DFT results

Within RPBE on rescaled r²SCAN geometries, a free-standing 0.58 nm diameter [110] nanowire of molybdenum disilicide (I4/mmm, #139) (longitudinal transport at 300 K, one 9-atom Mo₃Si₆ unit per period) (remark: not checked against measurements; partly reconstructed from the ideal cut) is found to have a ballistic conductance for a Fermi level shift of -0.2 eV of 2.22 G₀, a ballistic conductance for a Fermi level shift of -0.1 eV of 0.799 G₀, a ballistic conductance for a Fermi level shift of +0.1 eV of 0.818 G₀ and a ballistic conductance for a Fermi level shift of +0.2 eV of 1.98 G₀. adsorbed Si₃H₈ + adsorbed Cl → adsorbed SiH₃SiH₂SiH₂ + adsorbed HCl on Si-terminated C54-TiSi₂(111) was studied in optB88-vdW//rev-vdW-DF2 (remark: the same calculation in rev-vdW-DF2 missed its lab check), where its reaction barrier referenced to the separately adsorbed reactants equals 1.21 eV. A surface Ru atom (bonded to 2 H and 9 Ru, and to N of the adsorbate; 0.2 Å above the adsorbate-free surface's top heavy atom) beside reacted Sn(NMe2)4 (split into C6H18N3Sn (on Ru) and C2H7N (with H from the slab, with no bond to the surface)) on Ru(0001), with a full layer of H in fcc hollows (coverage 0.99 per nm²) was studied in r²SCAN ΔSCF on r²SCAN+rVV10 geometries (remark: its lab check passed, but had no case like this; other products may be lower), where its Ru 3d5/2 binding energy (referenced to the Fermi level, calibrated to one measured line) equals 279.94 eV, its ΔBE(Ru 3d5/2) vs. the substrate peak equals -0.06 eV, its initial-state contribution to the Ru 3d5/2 core-level shift relative to the substrate peak equals -0.01 eV and its Ru 3d5/2 core-level shift from the substrate line (final-state part only) equals -0.05 eV. Within B2GP-PLYP-D3(BJ)//ωB97X-D3(BJ), the gas-phase dissociative electron attachment e⁻ + RhCp(CO) → Rh(CO) + Cp⁻ (remark: not checked against measurements; a ground state's spin is unsure) is found to have a thermochemical threshold Eth(0 K) of 1.34 eV. O(ads) on the (Ni,Si)-terminated (111) face of NiSi (axes b < a < c, 1.3 O atoms/nm², most stable site) was studied in RPBE on rescaled rev-vdW-DF2 geometries (remark: the same calculation in rev-vdW-DF2 missed its lab check on pure metals), where its ΔE_O = E(O*) − E(*) − [E(H₂O, gas) − E(H₂, gas)] equals -1.00 eV. wurtzite ZnO with Ca on 25% of the cation sites (stress-free, one quasi-random Zn36Ca12O48 cell) was studied in DFT-PBEsol (remark: not checked against measurements), where its a lattice parameter equals 3.365 Å and its cell parameter c equals 5.236 Å. TiO₂:Mg (anatase, 1 Mg_Ti and 1 Mg_int in 8 formula units) (most stable configuration found, fully relaxed cell, P1 symmetry, ideal anatase axes with a ≤ b) was studied in r²SCAN+rVV10 (remark: this method missed its lab check; the cell is polar, so this may be a frozen ferroelectric's response), where its soft-mode frequency along the a axis equals 144 cm^-1, its b-axis soft-mode frequency equals 196 cm^-1, its frequency of the c-polarised soft phonon equals 144 cm^-1, its Δε_soft/ε_ion along a equals 0.14, its soft-mode fraction of the ionic dielectric constant along b equals 0.25 and its fraction of the c-axis ionic permittivity due to the soft mode equals 0.18. Within CCSD(T)//ωB97X-D3(BJ), the reaction BCl(NH₃)(g) + e⁻ → BCl⁻(g) + NH₃⁺(g) + e⁻ (remark: not checked against measurements) is found to have a thermochemical threshold Eth(0 K) of 10.42 eV. tBuCOOH adsorbed on hydroxylated monoclinic ZrO2(-111), with 4.5 bridging OH per nm² (coverage 0.75 per nm², intact) was studied in r²SCAN+rVV10 (remark: at best metastable, as a reacted form is lower in r2SCAN+rVV10), where its energy cost of deforming the surface to its adsorbed geometry equals 0.33 eV, its molecular deformation energy on adsorption equals 0.28 eV, its ΔE_int of the deformed adsorbate and slab equals -2.10 eV and its nonlocal dispersion component of E_ads equals -0.38 eV. A C atom (in C6H10; bonded to 2 C, and to Si of the surface) of reacted 3-hexyne (turned into C7H13 (with CH3 from the slab, on Si)) on low-cristobalite SiO₂ (101) facet carrying trimethylsilyloxy groups at 2.4/nm² and OH at 2.4/nm² (adsorbed at a surface density of 0.61 × 10¹⁴ per cm²) was studied in HSE06 ΔSCF on r²SCAN+rVV10 geometries (remark: not checked against measurements; one of several forms of this termination; other products may be lower), where its core-level C 1s binding-energy shift (relative to C bonded to 2 C in gaseous hexyne) equals -1.62 eV. An O atom (bonded to 1 In and 2 Zn; 3.57 Å from the defect) at interstitial H (charge -1; as H on metal; nearest metals Ga at 1.6 Å, Zn at 2.6 Å, Zn at 2.9 Å, Zn at 3.0 Å and Zn at 3.0 Å) in amorphous indium gallium zinc oxide with an atomic ratio of In:Ga:Zn = 1:1:4 was studied in HSE06 on r²SCAN geometries (remark: such values missed their lab check; a learned potential made the glass; usually not the lowest form at this charge), where its C_Q(¹⁷O) equals -3.47 MHz. Within r²SCAN+rVV10//rev-vdW-DF2, the reaction NHN* → N2* + H* on Mo/N-terminated β-Mo2N(001) (remark: the same calculation in rev-vdW-DF2 missed its lab check) is found to have an Ea from the adsorbed reactant of 0.96 eV.